Relaxed structures from a DFT study of interstitial H near the interface of SiO2 on the polar faces of GaN

They can include metastable forms and reference structures, such as a clean host or a free molecule. Learned potentials proposed many of the starting structures, and made any amorphous part.

A periodic cell (Ga79H7N75O73Si33, net moment 1 μB), relaxed in r2SCAN:
267
Lattice="11.4786 0 0 -0.4415 11.4701 0 0.483 -0.349 25.1699" pbc="T T T"
N 2.301 8.849 0.425
N 8.457 7.2 0.507
N 4.592 11.114 0.592
N 9.38 4.183 0.695
N 6.249 4.881 0.739
N 3.223 5.734 0.708
N 0.116 6.48 0.709
N 5.41 8.012 0.677
N 1.885 0.462 0.837
N 1.008 3.469 0.842
N 10.707 9.561 0.818
N 7.72 10.356 0.838
N 10.312 1.189 0.899
N 7.196 1.927 0.891
N 4.109 2.724 0.958
Ga 4.071 9.347 1.208
Ga 3.716 0.884 1.339
Ga 8.013 5.431 1.267
Ga 1.879 7.062 1.258
Ga 10.252 7.733 1.251
Ga 7.197 8.548 1.319
Ga 1.027 10.089 1.307
Ga 6.756 0.114 1.377
Ga 8.976 2.432 1.433
Ga 2.762 3.997 1.43
Ga 11.121 4.739 1.358
Ga 4.997 6.203 1.365
Ga 0.562 1.704 1.493
Ga 5.878 3.187 1.521
Ga 9.454 10.889 1.487
N 1.897 7.04 3.24
N 10.25 7.769 3.239
N 4.092 9.311 3.205
N 6.752 0.118 3.335
N 3.678 0.887 3.318
N 11.144 4.719 3.316
N 8.058 5.49 3.256
N 4.987 6.25 3.305
N 7.191 8.53 3.271
N 1.022 10.065 3.267
N 0.582 1.675 3.413
N 8.951 2.435 3.385
N 5.867 3.188 3.434
N 2.764 3.974 3.362
N 9.418 10.841 3.409
Ga 3.216 5.766 3.943
Ga 0.121 6.517 3.901
Ga 8.506 7.256 3.935
Ga 5.413 8.044 3.914
Ga 2.349 8.809 3.918
Ga 10.744 9.534 3.936
Ga 4.542 11.073 3.946
Ga 1.912 0.37 3.953
Ga 10.288 1.165 4.018
Ga 7.189 1.895 4.004
Ga 4.081 2.673 3.995
Ga 0.998 3.471 3.991
Ga 9.374 4.236 3.964
Ga 6.314 4.993 3.98
Ga 7.634 10.31 3.96
N 1.897 0.368 5.904
N 7.174 1.905 5.941
N 4.075 2.681 5.945
N 0.997 3.455 5.924
N 9.37 4.235 5.92
N 6.308 4.992 5.931
N 3.234 5.752 5.889
N 0.131 6.508 5.876
N 8.507 7.265 5.903
N 5.429 8.035 5.881
N 2.354 8.814 5.875
N 10.753 9.543 5.888
N 7.636 10.312 5.913
N 4.547 11.076 5.904
N 10.288 1.153 5.965
Ga 3.656 0.873 6.546
Ga 8.939 2.438 6.533
Ga 5.854 3.204 6.548
Ga 11.149 4.72 6.533
Ga 1.914 7.029 6.503
Ga 10.278 7.78 6.529
Ga 9.417 10.801 6.527
Ga 6.751 0.113 6.557
Ga 0.602 1.66 6.552
Ga 2.752 3.986 6.551
Ga 8.054 5.5 6.596
Ga 4.986 6.265 6.575
Ga 7.184 8.539 6.565
Ga 4.116 9.296 6.562
Ga 1.026 10.064 6.563
N 1.94 7.029 8.428
N 6.762 0.119 8.508
N 3.649 0.87 8.491
N 0.616 1.653 8.509
N 8.923 2.433 8.468
N 5.838 3.212 8.501
N 2.718 3.995 8.493
N 11.136 4.696 8.487
N 4.998 6.259 8.54
N 10.274 7.781 8.488
N 7.199 8.547 8.528
N 4.139 9.289 8.512
N 1.034 10.068 8.533
N 9.444 10.785 8.475
N 8.037 5.496 8.587
Ga 10.284 1.142 8.981
Ga 4.037 2.694 9.046
Ga 0.176 6.507 8.995
Ga 7.154 1.922 9.111
Ga 9.372 4.197 9.128
Ga 7.677 10.335 9.148
Ga 4.543 11.078 9.144
Ga 1.913 0.369 9.206
Ga 0.981 3.44 9.184
Ga 6.257 4.965 9.232
Ga 3.223 5.758 9.177
Ga 8.517 7.287 9.168
Ga 5.452 8.029 9.241
Ga 2.374 8.782 9.165
Ga 10.772 9.533 9.187
N 10.28 1.116 10.859
N 3.929 2.702 10.931
N 0.245 6.489 10.863
N 7.125 1.957 11.066
N 9.381 4.107 11.095
N 3.252 5.739 11.103
N 2.402 8.773 11.078
N 7.744 10.412 11.096
N 4.542 11.122 11.086
N 0.891 3.412 11.216
N 8.604 7.505 11.155
N 5.522 8.017 11.209
N 10.838 9.497 11.234
N 1.921 0.374 11.265
N 6.155 4.866 11.279
Ga 8.963 2.253 11.616
Ga 11.118 4.835 11.62
Ga 6.762 0.152 11.677
Ga 3.728 0.968 11.693
Ga 0.455 1.546 11.705
Ga 5.629 3.018 11.712
H 8.307 6.691 11.678
Ga 10.462 7.643 11.675
Ga 9.559 10.866 11.681
Ga 2.715 3.984 11.795
Ga 1.937 7.001 11.775
Ga 7.208 8.721 11.886
Ga 4.132 9.318 11.881
Ga 1.155 10.001 11.904
Ga 7.873 4.789 11.963
Ga 4.922 6.294 11.978
O 10.619 6.075 13.045
O 10.95 0.334 13.187
O 4.862 2.055 13.219
H 2.722 3.935 13.32
H 1.689 6.898 13.281
O 6.723 -0.028 13.446
O 8.975 2.041 13.417
O 8.159 5.459 13.566
O 7.422 9.023 13.673
O 1.42 9.762 13.681
O 4.808 6.384 13.806
Si 9.834 0.959 14.259
Si 9.616 5.65 14.255
Si 7.079 10.436 14.405
Si 4.952 2.45 14.814
O 8.506 11.177 14.798
O 6.072 3.656 14.87
Si 2.372 9.517 14.946
O 10.094 4.289 14.95
O 3.159 8.104 14.954
O 3.503 10.696 14.993
Si 3.941 6.706 15.134
O 3.506 2.952 15.335
O 2.824 5.523 15.345
O 9.622 6.885 15.288
O 10.6 1.731 15.454
O 0.964 3.583 15.66
O 6.083 10.283 15.688
O 5.418 1.234 15.759
Si 10.885 3.257 15.924
Si 2.489 4.06 15.934
O 7.395 5.836 16.04
Si 4.719 11.112 15.984
Si 6.776 4.318 16.179
O 1.512 9.586 16.307
O 4.811 6.808 16.543
Si 8.515 6.967 16.459
O 7.894 3.286 16.715
O 8.161 8.537 16.678
O 10.477 9.892 16.867
O 5.617 4.454 17.305
O 10.345 3.395 17.462
O 2.606 4.112 17.524
Si 0.476 9.609 17.513
Si 9.001 9.669 17.504
O 4.252 10.82 17.503
O 8.081 10.987 17.697
Si 5.269 5.95 17.86
O 9.124 6.488 17.878
Si 8.822 3.215 18.053
O 0.503 8.18 18.303
O 0.895 10.807 18.542
O 6.605 6.44 18.69
O 8.599 1.832 18.838
Si 2.739 4.876 18.924
O 4.055 5.83 18.913
Si 4.878 -0.156 19.032
Si 8.005 0.338 19.013
O 9.359 9.211 19.024
O 8.353 4.376 19.093
Si 8.138 5.985 19.07
O 6.415 0.321 19.174
O 1.451 5.816 19.201
O 3.974 1.171 19.276
Si 0.985 7.317 19.59
O 2.9 3.672 19.97
O 4.032 10.063 20.009
Si 1.189 -0.126 20.072
O 2.265 8.067 20.229
O 1.634 1.417 20.291
Si 3.117 2.111 20.293
Si 9.425 10.116 20.376
O 8.144 11.096 20.356
O 8.599 6.633 20.465
O 10.691 11.109 20.502
O 11.232 7.149 20.652
Si 2.873 9.39 20.938
O 1.688 10.483 21.061
Si 9.773 7.374 21.305
O 9.476 8.958 21.488
O 3.96 2.193 21.667
O 5.353 0.033 22.322
O 3.25 8.932 22.459
Si 4.835 1.47 22.799
O 9.671 6.751 22.823
O 5.736 8.95 23.392
O 4.926 4.463 23.496
O 11.066 4.58 23.532
O 1.129 7.636 23.493
O 6.051 2.23 23.567
O 9.779 2.22 23.61
O 8.369 4.409 23.623
O 2.331 5.032 23.551
O 6.977 6.552 23.645
O 1.121 1.181 23.717
O 7.791 -0.257 23.793
O 4.279 6.903 23.788
O 8.32 8.625 23.83
Si 2.293 8.694 23.769
O 9.914 10.643 23.818
Ga 5.603 10.691 23.768
O 3.7 1.024 23.94
Ga 0.765 5.889 23.918
Si 8.531 7.039 23.938
O 1.638 10.19 23.865
Si 9.795 3.76 24.039
Ga 6.609 3.998 23.96
Ga 10.856 0.885 24.095
Si 3.78 5.374 24.081
Si 5.739 7.551 24.076
Si 2.311 0.27 24.247
Si 8.447 10.161 24.237
H 7.65 1.548 25.034
H 1.5 3.068 24.988
H 11.133 9.331 24.971
H 4.675 2.402 25.113

A periodic cell (Ga79H7N75O73Si33, net moment 1 μB), relaxed in r2SCAN:
267
Lattice="11.4786 0 0 -0.4415 11.4701 0 0.483 -0.349 25.1699" pbc="T T T"
N 2.311 8.864 0.424
N 8.468 7.215 0.504
N 4.606 11.131 0.587
N 9.393 4.194 0.689
N 6.262 4.896 0.733
N 3.236 5.748 0.7
N 0.129 6.492 0.705
N 5.423 8.031 0.67
N 1.897 0.474 0.843
N 1.024 3.481 0.837
N 10.719 9.577 0.816
N 7.732 10.373 0.832
N 10.327 1.201 0.894
N 7.21 1.94 0.884
N 4.125 2.738 0.957
Ga 1.893 7.076 1.25
Ga 10.265 7.748 1.244
Ga 4.084 9.366 1.204
Ga 3.731 0.898 1.337
Ga 11.136 4.75 1.349
Ga 8.028 5.445 1.26
Ga 7.21 8.566 1.315
Ga 1.038 10.103 1.311
Ga 6.768 0.129 1.376
Ga 8.99 2.442 1.427
Ga 2.777 4.011 1.424
Ga 5.012 6.221 1.355
Ga 0.575 1.718 1.494
Ga 5.896 3.2 1.515
Ga 9.465 10.903 1.484
N 8.078 5.504 3.247
N 1.919 7.059 3.229
N 10.268 7.787 3.232
N 4.11 9.331 3.202
N 6.771 0.133 3.335
N 3.696 0.902 3.318
N 11.165 4.731 3.306
N 5.007 6.27 3.294
N 7.209 8.549 3.267
N 1.038 10.082 3.27
N 0.598 1.689 3.413
N 8.97 2.443 3.378
N 5.89 3.201 3.427
N 2.785 3.99 3.357
N 9.433 10.858 3.406
Ga 9.394 4.245 3.949
Ga 3.239 5.786 3.931
Ga 0.142 6.533 3.881
Ga 8.524 7.271 3.925
Ga 5.433 8.063 3.908
Ga 2.368 8.828 3.913
Ga 10.758 9.554 3.934
Ga 4.563 11.091 3.948
Ga 1.93 0.389 3.955
Ga 10.306 1.177 4.021
Ga 7.21 1.909 4.006
Ga 4.104 2.69 3.986
Ga 1.02 3.484 3.988
Ga 6.331 5.009 3.967
Ga 7.653 10.326 3.965
N 0.16 6.527 5.849
N 1.919 0.391 5.909
N 7.203 1.92 5.945
N 4.107 2.7 5.935
N 1.026 3.467 5.922
N 9.399 4.237 5.899
N 6.325 5.01 5.914
N 3.264 5.776 5.875
N 8.53 7.278 5.891
N 5.454 8.061 5.877
N 2.378 8.838 5.87
N 10.768 9.57 5.885
N 7.66 10.328 5.922
N 4.573 11.098 5.909
N 10.312 1.162 5.97
Ga 3.681 0.899 6.539
Ga 8.97 2.448 6.542
Ga 5.885 3.224 6.545
Ga 2.789 4.008 6.529
Ga 11.172 4.743 6.505
Ga 1.94 7.048 6.485
Ga 10.308 7.796 6.5
Ga 6.779 0.13 6.571
Ga 0.617 1.676 6.561
Ga 8.08 5.498 6.562
Ga 5.016 6.291 6.568
Ga 7.21 8.552 6.565
Ga 4.14 9.318 6.563
Ga 1.041 10.084 6.554
Ga 9.434 10.821 6.555
N 11.167 4.727 8.448
N 1.974 7.053 8.408
N 10.318 7.797 8.445
N 6.795 0.133 8.526
N 3.677 0.907 8.487
N 0.63 1.675 8.535
N 8.962 2.434 8.479
N 5.879 3.235 8.495
N 2.772 4.028 8.467
N 8.072 5.474 8.524
N 5.036 6.301 8.533
N 7.237 8.544 8.537
N 4.164 9.317 8.519
N 1.042 10.089 8.524
N 9.45 10.806 8.515
Ga 4.084 2.731 9.047
Ga 0.211 6.529 8.976
Ga 10.294 1.153 9.051
Ga 7.19 1.946 9.12
Ga 1.028 3.499 9.116
Ga 9.415 4.203 9.123
Ga 8.573 7.253 9.087
Ga 2.385 8.807 9.141
Ga 4.568 11.113 9.14
Ga 1.951 0.379 9.178
Ga 6.294 5 9.225
Ga 3.265 5.794 9.16
Ga 10.777 9.537 9.195
Ga 7.686 10.321 9.194
Ga 5.487 8.065 9.258
N 0.293 6.503 10.841
N 4.016 2.78 10.936
N 10.301 1.148 10.966
N 8.702 7.102 11.045
N 7.167 2.01 11.079
N 0.974 3.493 11.132
N 9.419 4.164 11.075
N 3.292 5.794 11.083
N 2.351 8.817 11.051
N 7.708 10.399 11.145
N 4.55 11.18 11.076
N 6.248 4.981 11.249
N 10.788 9.47 11.216
N 1.956 0.405 11.266
H 8.067 7.83 11.345
N 5.477 8.093 11.252
Ga 0.555 1.667 11.47
Ga 11.153 4.854 11.585
Ga 6.761 0.263 11.686
Ga 3.777 1.052 11.694
Ga 8.976 2.388 11.702
Ga 5.74 3.155 11.711
Ga 10.469 7.592 11.664
Ga 2.777 4.045 11.769
Ga 8.059 5.38 11.754
Ga 1.954 7.028 11.759
Ga 9.515 10.846 11.753
Ga 4.011 9.398 11.856
Ga 1.084 10.022 11.899
Ga 4.956 6.32 11.976
Ga 6.726 9.129 12.264
O 10.679 6.054 13.053
O 4.958 2.021 13.185
H 2.75 3.954 13.292
H 1.736 6.914 13.266
O 6.165 10.9 13.322
O 10.64 -0.06 13.374
O 8.826 1.885 13.438
O 8.214 5.34 13.544
O 1.38 9.705 13.657
O 4.791 6.411 13.806
O 7.502 8.88 13.898
Si 9.639 5.589 14.234
Si 9.678 0.836 14.33
Si 7.007 10.28 14.604
Si 4.973 2.417 14.788
O 6.069 3.63 14.864
O 10.153 4.231 14.924
Si 2.303 9.481 14.945
O 3.116 8.08 14.993
O 3.4 10.693 15.003
O 8.648 -0.207 15.052
Si 3.912 6.68 15.14
O 3.518 2.897 15.302
O 2.818 5.467 15.328
O 9.646 6.816 15.291
O 10.563 1.657 15.413
O 5.438 1.164 15.692
O 0.984 3.466 15.669
O 5.905 10.151 15.774
Si 10.889 3.171 15.899
Si 2.494 3.997 15.922
O 7.381 5.821 16.025
Si 4.599 11.088 16.014
Si 6.782 4.298 16.163
O 1.433 9.565 16.295
Si 8.521 6.93 16.435
O 4.782 6.768 16.551
O 7.899 3.265 16.695
O 8.154 8.504 16.661
O 10.424 9.911 16.9
O 5.624 4.42 17.295
O 10.346 3.312 17.441
O 2.633 4.066 17.512
Si 0.43 9.62 17.524
Si 8.954 9.635 17.527
O 4.116 10.879 17.532
O 7.995 10.918 17.735
Si 5.264 5.907 17.86
O 9.114 6.466 17.868
Si 8.821 3.17 18.035
O 0.466 8.201 18.327
O 0.871 10.826 18.537
O 6.6 6.397 18.692
O 8.566 1.79 18.825
Si 2.719 4.853 18.906
O 4.056 5.779 18.921
Si 7.953 0.308 19.032
O 9.309 9.168 19.041
Si 4.816 -0.134 19.062
O 8.371 4.34 19.075
O 1.438 5.817 19.131
Si 8.139 5.949 19.06
O 6.361 0.313 19.18
O 3.936 1.201 19.323
Si 0.972 7.303 19.579
O 2.812 3.672 19.987
O 3.982 10.073 20.023
Si 1.146 -0.141 20.078
O 2.263 8.03 20.226
O 1.597 1.393 20.344
Si 3.062 2.122 20.336
Si 9.383 10.091 20.381
O 8.094 11.063 20.375
O 8.603 6.595 20.459
O 10.639 11.1 20.479
O 11.232 7.115 20.653
Si 2.834 9.368 20.938
O 1.617 10.427 21.056
Si 9.77 7.348 21.298
O 9.472 8.932 21.49
O 3.92 2.224 21.701
O 5.354 0.062 22.311
O 3.238 8.933 22.456
Si 4.829 1.492 22.803
O 9.671 6.745 22.824
O 5.738 8.97 23.382
O 4.938 4.487 23.484
O 11.079 4.586 23.526
O 2.341 5.051 23.544
O 1.123 7.653 23.502
O 6.05 2.248 23.566
O 9.79 2.229 23.604
O 8.378 4.416 23.619
O 6.984 6.568 23.641
O 1.135 1.195 23.718
O 7.8 -0.243 23.783
O 4.287 6.922 23.787
O 8.328 8.639 23.829
Si 2.292 8.705 23.774
Ga 5.61 10.712 23.754
O 9.923 10.656 23.809
Ga 0.772 5.9 23.913
Si 8.538 7.053 23.937
O 1.644 10.204 23.869
O 3.715 1.025 23.955
Si 9.805 3.769 24.033
Ga 6.617 4.015 23.955
Ga 10.87 0.897 24.09
Si 3.791 5.392 24.073
Si 5.747 7.571 24.069
Si 8.457 10.176 24.232
Si 2.32 0.281 24.255
H 7.665 1.558 25.028
H 1.517 3.075 24.983
H 11.148 9.348 24.969
H 4.694 2.415 25.112

A periodic cell (Ga79H7N75O73Si33, charge -1), relaxed in r2SCAN:
267
Lattice="11.4786 0 0 -0.4415 11.4701 0 0.483 -0.349 25.1699" pbc="T T T"
N 2.293 8.856 0.422
N 8.449 7.211 0.496
N 4.582 11.12 0.593
N 9.37 4.19 0.676
N 6.24 4.886 0.731
N 3.215 5.736 0.7
N 0.11 6.486 0.699
N 5.399 8.017 0.674
N 1.878 0.467 0.834
N 1.003 3.474 0.831
N 10.699 9.571 0.806
N 7.708 10.364 0.824
N 10.304 1.2 0.89
N 7.185 1.933 0.883
N 4.101 2.726 0.959
Ga 10.245 7.742 1.243
Ga 4.061 9.354 1.217
Ga 11.112 4.742 1.348
Ga 8.005 5.439 1.26
Ga 1.874 7.067 1.255
Ga 7.186 8.557 1.317
Ga 1.017 10.096 1.312
Ga 6.745 0.122 1.381
Ga 3.706 0.888 1.354
Ga 8.963 2.442 1.427
Ga 2.753 4.001 1.432
Ga 4.989 6.206 1.366
Ga 0.555 1.71 1.492
Ga 5.87 3.193 1.524
Ga 9.443 10.897 1.479
N 8.045 5.497 3.238
N 1.893 7.05 3.228
N 10.239 7.776 3.221
N 4.074 9.323 3.209
N 6.734 0.128 3.331
N 3.664 0.892 3.328
N 11.133 4.719 3.297
N 4.976 6.255 3.3
N 7.172 8.541 3.259
N 1.01 10.073 3.264
N 0.576 1.68 3.404
N 8.934 2.447 3.371
N 5.855 3.195 3.433
N 2.755 3.98 3.359
N 9.402 10.854 3.394
Ga 3.206 5.772 3.946
Ga 0.114 6.518 3.881
Ga 8.491 7.264 3.921
Ga 5.396 8.052 3.916
Ga 2.331 8.819 3.932
Ga 10.727 9.545 3.931
Ga 1.897 0.375 3.971
Ga 10.275 1.182 4.008
Ga 7.178 1.903 4.013
Ga 4.071 2.681 4.007
Ga 0.987 3.476 3.993
Ga 9.361 4.247 3.963
Ga 6.307 5.001 3.986
Ga 7.619 10.32 3.959
Ga 4.532 11.082 3.966
N 0.133 6.502 5.831
N 1.878 0.369 5.92
N 10.274 1.184 5.936
N 7.162 1.911 5.944
N 0.99 3.457 5.918
N 9.357 4.254 5.908
N 6.299 5.001 5.928
N 3.22 5.756 5.886
N 8.486 7.278 5.867
N 5.397 8.046 5.875
N 2.326 8.828 5.889
N 10.726 9.556 5.868
N 7.614 10.323 5.897
N 4.534 11.086 5.924
N 4.067 2.686 5.952
Ga 8.928 2.459 6.541
Ga 11.139 4.728 6.528
Ga 1.895 7.031 6.502
Ga 10.27 7.77 6.488
Ga 9.396 10.835 6.511
Ga 6.75 0.119 6.589
Ga 3.635 0.883 6.566
Ga 0.579 1.668 6.565
Ga 5.851 3.214 6.566
Ga 2.74 3.989 6.558
Ga 8.047 5.528 6.614
Ga 4.973 6.269 6.574
Ga 7.166 8.546 6.553
Ga 4.09 9.307 6.577
Ga 0.975 10.069 6.598
N 1.934 7.027 8.428
N 10.31 7.711 8.386
N 9.415 10.884 8.417
N 6.764 0.118 8.539
N 3.624 0.883 8.515
N 0.601 1.661 8.517
N 8.904 2.473 8.464
N 5.837 3.223 8.51
N 2.712 3.997 8.496
N 11.14 4.686 8.469
N 4.976 6.255 8.534
N 7.13 8.547 8.486
N 4.087 9.309 8.548
N 8.031 5.548 8.572
N 0.94 10.064 8.571
Ga 10.253 1.185 9.005
Ga 0.163 6.494 8.986
Ga 7.158 1.93 9.137
Ga 4.041 2.714 9.066
Ga 9.355 4.242 9.13
Ga 2.286 8.791 9.145
Ga 4.545 11.119 9.13
Ga 1.872 0.362 9.228
Ga 0.97 3.44 9.187
Ga 6.276 4.99 9.243
Ga 3.209 5.759 9.18
Ga 8.543 7.388 9.236
Ga 5.434 8.019 9.191
Ga 10.587 9.484 9.223
Ga 7.725 10.285 9.199
H 9.058 9.029 9.884
N 10.221 1.158 10.889
N 0.2 6.52 10.861
N 3.975 2.752 10.953
N 7.113 1.956 11.09
N 9.346 4.189 11.068
N 3.21 5.756 11.106
N 2.364 8.79 11.094
N 4.522 11.144 11.124
N 0.889 3.417 11.207
N 5.479 8.042 11.223
N 7.697 10.399 11.17
N 1.917 0.399 11.283
N 6.204 4.946 11.263
N 8.487 7.213 11.257
N 10.83 9.482 11.372
Ga 4.119 9.327 11.471
Ga 11.092 4.833 11.594
Ga 6.774 0.17 11.733
Ga 3.723 1.036 11.719
Ga 0.417 1.558 11.717
Ga 8.917 2.4 11.661
Ga 5.708 3.116 11.726
Ga 10.332 7.606 11.689
Ga 9.534 10.878 11.687
Ga 2.7 3.989 11.795
Ga 8.006 5.417 11.804
Ga 1.872 6.996 11.779
Ga 4.906 6.263 11.949
Ga 7.272 8.614 11.898
Ga 1.107 10.032 11.95
O 10.658 5.987 13.076
O 11.007 0.393 13.197
O 4.89 2.061 13.22
H 2.706 3.928 13.322
H 1.674 6.948 13.293
O 8.965 2.029 13.443
O 6.643 -0.105 13.492
O 8.202 5.224 13.596
O 7.359 8.952 13.702
O 1.539 9.812 13.69
O 4.804 6.353 13.785
Si 9.85 0.957 14.252
Si 9.622 5.551 14.254
Si 7.086 10.387 14.408
O 8.538 11.125 14.716
Si 4.981 2.436 14.816
O 6.08 3.648 14.889
O 3.201 8.083 14.922
O 10.159 4.266 15.05
Si 2.44 9.509 14.965
O 3.602 10.65 14.994
Si 3.948 6.664 15.116
O 9.622 6.839 15.249
O 3.533 2.923 15.347
O 2.817 5.493 15.332
O 10.575 1.681 15.507
O 1.002 3.48 15.719
O 5.455 1.228 15.776
O 6.161 10.281 15.754
Si 2.51 4.025 15.938
Si 10.913 3.197 15.979
O 7.382 5.854 16.047
Si 4.786 11.105 16.002
Si 6.806 4.319 16.172
O 1.581 9.569 16.325
Si 8.54 6.956 16.428
O 4.805 6.772 16.534
O 7.937 3.306 16.721
O 8.216 8.535 16.664
O 10.531 9.884 16.86
O 5.659 4.44 17.323
O 10.383 3.336 17.525
O 2.657 4.121 17.525
Si 0.524 9.599 17.513
Si 9.05 9.664 17.49
O 4.267 10.814 17.509
O 8.147 10.993 17.695
Si 5.298 5.937 17.855
O 9.144 6.476 17.856
Si 8.842 3.211 18.071
O 0.537 8.174 18.31
O 0.938 10.801 18.54
O 6.626 6.449 18.685
O 8.58 1.834 18.858
Si 2.778 4.879 18.924
O 4.093 5.833 18.925
Si 4.903 -0.172 19.037
Si 8.035 0.324 19.009
O 9.403 9.206 19.014
O 8.378 4.38 19.106
Si 8.161 5.989 19.053
O 6.446 0.276 19.17
O 1.487 5.812 19.207
O 4.014 1.165 19.29
Si 1.01 7.308 19.599
O 2.933 3.672 19.968
O 4.05 10.05 20.016
Si 1.218 -0.123 20.064
O 2.28 8.064 20.248
O 1.66 1.421 20.274
Si 3.144 2.111 20.289
O 8.619 6.649 20.447
Si 9.461 10.111 20.365
O 8.174 11.081 20.352
O 10.719 11.116 20.487
O 11.253 7.129 20.653
Si 2.889 9.39 20.95
O 1.71 10.492 21.063
Si 9.792 7.371 21.299
O 9.521 8.959 21.481
O 3.968 2.198 21.672
O 5.346 0.031 22.326
O 3.256 8.94 22.474
Si 4.835 1.47 22.804
O 9.667 6.753 22.817
O 5.736 8.955 23.392
O 4.919 4.464 23.488
O 11.059 4.59 23.516
O 2.327 5.038 23.539
O 1.128 7.643 23.485
O 6.05 2.23 23.569
O 9.781 2.23 23.587
O 8.358 4.408 23.604
O 6.974 6.564 23.64
O 1.118 1.185 23.708
O 7.78 -0.248 23.779
O 4.276 6.903 23.782
O 8.323 8.639 23.807
Si 2.288 8.701 23.776
Ga 5.593 10.692 23.778
O 9.905 10.659 23.805
O 3.695 1.028 23.939
Ga 0.761 5.894 23.914
Si 8.528 7.054 23.93
O 1.629 10.197 23.859
Si 9.787 3.767 24.025
Ga 6.602 4 23.961
Ga 10.853 0.897 24.092
Si 3.775 5.376 24.076
Si 5.732 7.555 24.076
Si 2.305 0.275 24.247
Si 8.439 10.173 24.227
H 7.632 1.553 25.027
H 1.5 3.07 24.977
H 11.13 9.343 24.96
H 4.664 2.399 25.115
